Simulation summary

Within DFT (PBEsol), Y2Ni2Se [#166] is found to have a transverse speed of sound in a polycrystal of 2.403 km/s and an elastic Debye temperature of 297.3 K.
Zr4Ag3AuZn8 [Imm2] was studied in PET-OMAD-S (machine-learned potential), where its transverse speed of sound in a polycrystal equals 2.252 km/s and its elastic Debye temperature equals 295.1 K.
HfMo3S4Te2Se2 [Cm] was studied in PET-MAD-S 1.6 (machine-learned potential), where its transverse speed of sound in a polycrystal equals 1.778 km/s and its elastic Debye temperature equals 211.6 K.
ordered Sr3Sn0.5Ge0.5O [#44] was studied in MACE-MPA-0 (machine-learned potential), where its transverse speed of sound in a polycrystal equals 2.614 km/s and its elastic Debye temperature equals 288.5 K.
Ta2NbSi2 [#127] was studied in DFT (PBEsol), where its transverse speed of sound in a polycrystal equals 3.324 km/s and its elastic Debye temperature equals 441.2 K.
Zn5HgTe6 [P31m] was studied in Stillinger-Weber (force field), where its transverse speed of sound in a polycrystal equals 1.772 km/s and its elastic Debye temperature equals 192.2 K.
FeCo4Ni [P3m1] was studied in DFT (PBEsol), where its transverse speed of sound in a polycrystal equals 3.052 km/s and its elastic Debye temperature equals 465.1 K.
Within PET-MAD-S 1.6 (machine-learned potential), ordered Hf0.5Zr1.5Se3 [#146] is found to have a transverse speed of sound in a polycrystal of 2.575 km/s and an elastic Debye temperature of 295.6 K.
Within MACE-MPA-0 (machine-learned potential), Pd3PtO2Cl4 [#12] is found to have a transverse speed of sound in a polycrystal of 1.420 km/s and an elastic Debye temperature of 168.8 K.
Within PET-OMat-S+D3(BJ) (machine-learned potential), Sr2BiSbV2O10 [#1] is found to have a transverse speed of sound in a polycrystal of 2.299 km/s and an elastic Debye temperature of 303.2 K.
ordered In0.25Ga0.75P0.5Sb0.5 [#5] was studied in DFT (PBEsol), where its transverse speed of sound in a polycrystal equals 2.632 km/s and its elastic Debye temperature equals 297.0 K.
Within PET-MAD-S 1.6 (machine-learned potential), ordered Cs0.5Rb0.25K0.25CdSb [#12] is found to have a transverse speed of sound in a polycrystal of 1.856 km/s and an elastic Debye temperature of 181.1 K.
Within PET-OMat-S (machine-learned potential), Cs2U2HfTiTe10 [P2/m] is found to have a transverse speed of sound in a polycrystal of 1.276 km/s and an elastic Debye temperature of 127.4 K.
Ti8Mn2CoRh5 [#139] was studied in PET-OMat-S (machine-learned potential), where its transverse speed of sound in a polycrystal equals 2.501 km/s and its elastic Debye temperature equals 346.1 K.
Within DFT (PBEsol), FeCo5Zn2 [#139] is found to have a transverse speed of sound in a polycrystal of 2.787 km/s and an elastic Debye temperature of 418.0 K.
NbV3Rh4In2 [#38] was studied in DFT (PBEsol), where its transverse speed of sound in a polycrystal equals 2.528 km/s and its elastic Debye temperature equals 342.7 K.
Ga2PAs [Pmc21] was studied in DFT (PBEsol), where its transverse speed of sound in a polycrystal equals 3.149 km/s and its elastic Debye temperature equals 375.1 K.
Within DFT (PBEsol), ordered Mg0.5Cd0.5Zr3 [#65] is found to have a transverse speed of sound in a polycrystal of 2.596 km/s, an elastic Debye temperature of 310.9 K and a highest zone-centre vibration of the computed cell of 273.9 cm⁻¹.
Sc3RhGaAl2SnGe [#6] was studied in DFT (r2SCAN), where its transverse speed of sound in a polycrystal equals 3.514 km/s and its elastic Debye temperature equals 439.5 K.
ordered In0.375Ga0.125Al0.5As [#6] was studied in MACE-MPA-0 (machine-learned potential), where its transverse speed of sound in a polycrystal equals 2.404 km/s and its elastic Debye temperature equals 271.8 K.
Within PET-OMAD-S (machine-learned potential), Pd4CuAgSn8 [#12] is found to have a transverse speed of sound in a polycrystal of 1.662 km/s and an elastic Debye temperature of 202.4 K.
Sc4TaS2 [#63] was studied in DFT (PBEsol), where its transverse speed of sound in a polycrystal equals 2.771 km/s and its elastic Debye temperature equals 342.6 K.
Within SevenNet-0 (machine-learned potential), La2Y4Sn3N2 [#119] is found to have a transverse speed of sound in a polycrystal of 1.796 km/s and an elastic Debye temperature of 201.2 K.
Within MACE-MPA-0 (machine-learned potential), Hf5Te4Se4 [#12] is found to have a transverse speed of sound in a polycrystal of 1.879 km/s and an elastic Debye temperature of 209.2 K.
Within PET-OMAD-S (machine-learned potential), TaNb3S10 [P1] is found to have a transverse speed of sound in a polycrystal of 2.440 km/s and an elastic Debye temperature of 294.2 K.
Within PET-OMat-S (machine-learned potential), ordered Si0.75Ge0.25C [#38] is found to have a transverse speed of sound in a polycrystal of 6.128 km/s and an elastic Debye temperature of 895.0 K.
Within DFT (PBEsol), ordered Al0.75In1.25O3 [#44] is found to have a transverse speed of sound in a polycrystal of 2.943 km/s and an elastic Debye temperature of 434.4 K.
Ba2Mg2PbGe [Imma] was studied in DFT (r2SCAN), where its transverse speed of sound in a polycrystal equals 2.063 km/s and its elastic Debye temperature equals 214.9 K.
Within PET-OMat-S (machine-learned potential), ordered CaRu2BSn1.5Si0.5 [#107] is found to have a transverse speed of sound in a polycrystal of 2.967 km/s and an elastic Debye temperature of 376.0 K.
ordered ZnGeSb1.5P0.5 [#5] was studied in DFT (r2SCAN), where its transverse speed of sound in a polycrystal equals 2.594 km/s and its elastic Debye temperature equals 289.1 K.
Y9Al3S2O [#164] was studied in DFT (PBEsol), where its transverse speed of sound in a polycrystal equals 3.141 km/s and its elastic Debye temperature equals 360.2 K.
ordered HgAl1.5Ga0.5Se2Te2 [#5] was studied in PET-OMAD-S (machine-learned potential), where its transverse speed of sound in a polycrystal equals 1.796 km/s and its elastic Debye temperature equals 194.6 K.